Calculated properties

We ran r²SCANh on RbLiLu2O4 [R3m] and found that its calculated VBM–CBM gap is 4.7 eV.
When Na5V3O8 [P1] is calculated with r²SCAN+rVV10, the average volume per atom is 10 Å³/atom.
When KZn(BH4)3 [R3] is calculated with DFT (r2SCAN), the mass per unit volume is 1.27 g/cc, the energy relative to the most stable decomposition products is 16 meV atom⁻¹ and the cohesive energy is 3.08 eV atom⁻¹.
We ran DFT (r2SCAN) on LaPtZnSi2 [I4mm] and found that its heat of formation is -0.8 eV atom⁻¹.